Simulation summary

r²SCAN run on GaAs (F-43m, no. 216), ordered alloy formed by replacing 1 out of every 8 Ga atoms with Al, neutral Ga7AlAs8 supercell, space group F-43m, (111)[11-2] shear, all other stress components relaxed finished: length of the most stretched Ga–As bond at 38.5% shear strain = 2.559 Å, length of the most stretched Ga–As bond at 42% shear strain = 2.576 Å, length of the most stretched Ga–As bond at 45.5% shear strain = 2.593 Å
rev-vdW-DF2 run on AlCl3* dissociation into AlCl2* and Cl* on Al-terminated Al3Ta(110) with 5.7 preadsorbed I atoms per nm², surface cell area 1.4 nm² (remark: this method missed its lab check on clean surfaces' barriers; any barrier to entering the layer is left out) finished: transition-state energy relative to the gas-phase reactant = -0.54 eV